First-principles data

orthorhombic TiAl5(1 3 1) slab (space group Cmmm, no. 65); DFT-r2SCAN; work function 4.17 eV
orthorhombic YMg3Si4 (space group Amm2, no. 38); DFT-r2SCAN; spectral width of the hyperbolic region 0.00 eV; chroma √(a*² + b*²) 2; CIELAB L* 76; a* 0.00; b* -2; plasma energy (minimum over polarisation directions) 3.26 eV
cubic Mg13Ag12Al4Ge16 (space group I-43m, no. 217); DFT-PBEsol; D_calc 5.18 g/cm^3; E_hull (compound itself excluded from the hull) 160 meV atom⁻¹; D(EF) 0.40 per eV per atom
rhombohedral SiO2 (space group R32, no. 155), temperature: 600; DFT-r2SCAN; phonon thermal conductivity along the c axis at 600 K from r2SCAN Boltzmann transport calculations 3.89 W/m·K
trigonal Mo2SiSe4S2 (space group P-3m1, no. 164); r²SCAN+rVV10; elastic shear modulus 34 GPa; Young's modulus of elasticity 84 GPa
orthorhombic InSi2P(0 1 1) slab (space group Pmm2, no. 25); r²SCAN+rVV10 (remark: may be polar); γ_surf 1.15 J m-2
hexagonal LiSrPO4(11-22) slab (space group P63, no. 173); DFT-r2SCAN; γ_surf 0.81 J m-2
orthorhombic KHg2(0 1 1) slab (space group Imma, no. 74), alternate slab termination; DFT-r2SCAN (remark: perhaps lowered by a distortion); γ_surf 0.26 J m-2
tetragonal HgZnO2 (space group I-4m2, no. 119); DD-r²SCANH with spin-orbit coupling; computed band gap 2.96 eV
Na7BiMg2HgTeO12 (space group P2), temperature: 300; DFT-HSE06; lattice thermal conductivity along the most conductive direction at room temperature from the Boltzmann transport equation with HSE06 2.43 W/m·K; mean phonon thermal conductivity κph at room temperature for isotopically pure material (Boltzmann transport, HSE06) 2.09 W/m·K; 4ph share of the total scattering rate of heat-carrying phonons at room temperature (HSE06 phonon BTE) 8.7 %; thermal-conductivity-weighted median phonon mean free path at room temperature from HSE06 BTE calculations 21.5 nm; a-axis lattice thermal conductivity at room temperature (BTE, HSE06) 2.42 W/m·K; bb component of the lattice thermal conductivity tensor at room temperature (BTE with HSE06 force constants) 2.08 W/m·K
P2O5 (space group P321), (0001) surface; DFT-r2SCAN; γ_surf 0.48 J m-2
cubic KI (space group Pm-3m, no. 221); r²SCAN+rVV10; pressure derivative of the average refractive index (dn/dP) 29.16 10⁻³ per GPa; highest photoelastic stress coefficient 3.00 per TPa; maximum acousto-optic figure of merit M2 for longitudinal waves 16.16 10⁻¹⁵ s³/kg; maximum Brillouin figure of merit n⁷p²/(ρv) 188.2 10⁻⁹ m² s/kg